Q: What does LDA give for a sheet of SnCdSe2 (on the lattice of SnHgSe2)?
A: The hole effective mass (harmonic mean over directions) is 0.639 mₑ.

Q: What does PET-OMAD-S+D3(BJ) (machine-learned potential) give for Bi4 Se1 Te2 in R-3m, rhombohedral (-0.8% uniaxial deformation along [1-100])?
A: The frequency of the lowest Γ-point optical mode (negative values denote imaginary frequencies) is 35.52 cm⁻¹.

Task: estimate the rigid-ion Morse (force field) result for SnSiO4 in Pmma (at 4.5 GPa).
Answer: V/N 21.5 Å³ per atom

Q: What does r²SCAN give for Ge1 Si14 Sn1 in P-4m2, tetragonal?
A: The V/N is 21.0 Å³ per atom.